Simulation summary

We ran r2SCAN+U on lithium vanadium fluoride (Li$_4$VF$_7$) [No. 216] and found that its density is 2.48 g/cm³ and its energy above competing phases is 28 meV/atom.